When the gas-phase dissociation TeOF → TeF + O is calculated with r2SCAN-D4//ωB97X-D3(BJ) (remark: not checked against measurements), the bond strength (BDE, 0 K) is 4.15 eV. We ran r²SCAN on the Σ61 (650)[001] symmetric tilt grain boundary in fcc Al (remark: this method missed its lab check) and found that its GB energy is 0.42 J m-2 and its areal excess volume is 0.24 angstrom. We ran LAK on r2SCAN geometries on an O atom (bonded to 4 In; 3.58 Å from the defect) at an O vacancy holding one H (charge +1; as H on metal; the missing O was bonded to 3 In; nearest metals In at 2.0 Å, In at 2.1 Å, In at 2.8 Å, In at 3.3 Å and In at 3.7 Å) in non-crystalline In-Zn oxide of metal composition In:Zn = 2:1 (remark: such values missed their lab check; a learned potential made the glass) and found that its nuclear quadrupole coupling constant C_Q of ¹⁷O is -2.36 MHz. When Cl₂/Si(110):H, with each top-layer Si bonded to a single H (coverage 0.80 per nm², intact) is calculated with r2SCAN+rVV10 (remark: at best metastable, as a reacted form is lower in r2SCAN+rVV10), the adsorption-induced deformation energy of the surface is 0.01 eV, the adsorbate contribution to the deformation energy is 0.01 eV, the interaction energy (E_int) of the distorted fragments, adsorbate and surface is -0.24 eV, the E_ads,nl (nonlocal dispersion part of the adsorption energy) is -0.11 eV, the adsorption ΔZPE is 0.01 eV and the highest normal-mode wavenumber of the adsorbate in the harmonic approximation is 472 cm^-1.